Simulation summary

a-SiO2 slab with 4.1 surface OH per nm², tetrakis(ethylmethylamido)hafnium adsorbed on a full inhibitor layer of (dimethylamino)trimethylsilane (bound by SiMe3(NMe2) + H* → SiC3H9* + C2H7N; 2.8 per nm²), 1.45 nm² cell; r2SCAN+rVV10 (remark: one patch of a glass that a learned potential made; the slab has a lower form); shortest H–O distance between the molecule and the surface (H in the molecule, O in the surface) 2.48 angstrom; elevation of the precursor's Hf above the highest non-hydrogen atom of the undisturbed layer 2.6 angstrom; net Bader charge of the adsorbed molecule 0.00 e